Calculated properties

Compound & Space group & Functional & Remark & Result \\
\hline
Al2Mg5Ba & #71 & PET-MAD-S 1.6 (machine-learned potential) & - & Voigt–Reuss–Hill shear modulus 22.68 GPa; VRH Young's modulus 55.89 GPa; isotropic Poisson ratio (VRH) 0.232 \\
MoNb2Ti & #225 & PET-OMAD-S (machine-learned potential) & - & Voigt–Reuss–Hill shear modulus 32.36 GPa; VRH Young's modulus 90.93 GPa; elastic modulus C11 214.2 GPa; elastic modulus C12 131.7 GPa; elastic modulus C44 27.49 GPa; isotropic Poisson ratio (VRH) 0.405 \\
OsRuTe4 & #10 & PET-OMAD-S (machine-learned potential) & - & Voigt–Reuss–Hill shear modulus 68.55 GPa; VRH Young's modulus 171.3 GPa; isotropic Poisson ratio (VRH) 0.249; longitudinal wave velocity of the polycrystalline aggregate 4.602 km s⁻¹; polycrystalline shear wave velocity 2.659 km s⁻¹; Debye temperature ΘD from the average sound velocity 309.6 K \\
Ni3Pt & #166 & EAM (force field) & - & Voigt–Reuss–Hill shear modulus 70.12 GPa; VRH Young's modulus 189.4 GPa; elastic modulus C11 263.0 GPa; elastic modulus C12 185.1 GPa; elastic modulus C44 103.9 GPa; isotropic Poisson ratio (VRH) 0.350 \\
Ga2Pt4CdMg & #65 & PET-MAD-S 1.6 (machine-learned potential) & doubtful: the cell is unstable against strain in DFT & Voigt–Reuss–Hill shear modulus 23.55 GPa; VRH Young's modulus 67.25 GPa; isotropic Poisson ratio (VRH) 0.428; longitudinal wave velocity of the polycrystalline aggregate 3.638 km s⁻¹; polycrystalline shear wave velocity 1.292 km s⁻¹; Debye temperature ΘD from the average sound velocity 175.1 K \\
RbCsO2Cl & #8 & MACE-MPA-0 (machine-learned potential) & - & Voigt–Reuss–Hill shear modulus 6.75 GPa; VRH Young's modulus 17.67 GPa; isotropic Poisson ratio (VRH) 0.309; longitudinal wave velocity of the polycrystalline aggregate 2.831 km s⁻¹; polycrystalline shear wave velocity 1.489 km s⁻¹; Debye temperature ΘD from the average sound velocity 157.5 K \\
Ru3HfBa4O12 & #166 & MACE-MPA-0 (machine-learned potential) & - & Voigt–Reuss–Hill shear modulus 39.54 GPa; VRH Young's modulus 105.8 GPa; elastic modulus C11 175.7 GPa; elastic modulus C12 70.86 GPa; elastic modulus C13 69.65 GPa; elastic modulus C33 208.6 GPa \\
Y2Se3 & #15 & SevenNet-0+D3(BJ) (machine-learned potential) & - & Voigt–Reuss–Hill shear modulus 24.29 GPa; VRH Young's modulus 61.78 GPa; isotropic Poisson ratio (VRH) 0.272; longitudinal wave velocity of the polycrystalline aggregate 3.956 km s⁻¹; polycrystalline shear wave velocity 2.215 km s⁻¹; Debye temperature ΘD from the average sound velocity 242.2 K \\
Mo3VTa8 & #107 & MACE-MPA-0 (machine-learned potential) & - & Voigt–Reuss–Hill shear modulus 56.84 GPa; VRH Young's modulus 157.6 GPa; max. Γ phonon freq. (computed cell) 211.7 1/cm; ΔE_mix vs. P4/mmm Ta2Mo and P4/mmm Ta2V -0.584 meV/atom; isotropic Poisson ratio (VRH) 0.387; longitudinal wave velocity of the polycrystalline aggregate 4.631 km s⁻¹ \\
ordered Mo2.5W0.5Si & #115 & PET-OMat-S (machine-learned potential) & - & Voigt–Reuss–Hill shear modulus 135.4 GPa; VRH Young's modulus 343.9 GPa; max. Γ phonon freq. (computed cell) 328.6 1/cm; ΔE_mix vs. Pm-3n Mo3Si and Pm-3n W3Si 0.007 meV/atom; isotropic Poisson ratio (VRH) 0.270; longitudinal wave velocity of the polycrystalline aggregate 6.530 km s⁻¹ \\
GaAl3As3Bi & R3m & DFT-HSE06 & - & Voigt–Reuss–Hill shear modulus 39.07 GPa; VRH Young's modulus 97.73 GPa; elastic modulus C11 123.6 GPa; elastic modulus C12 39.27 GPa; elastic modulus C13 32.82 GPa; elastic modulus C33 131.3 GPa \\
Y2MgBaO5 & #71 & SevenNet-0 (machine-learned potential) & - & Voigt–Reuss–Hill shear modulus 68.25 GPa; VRH Young's modulus 172.9 GPa; isotropic Poisson ratio (VRH) 0.266; longitudinal wave velocity of the polycrystalline aggregate 6.276 km s⁻¹; polycrystalline shear wave velocity 3.542 km s⁻¹; Debye temperature ΘD from the average sound velocity 484.1 K \\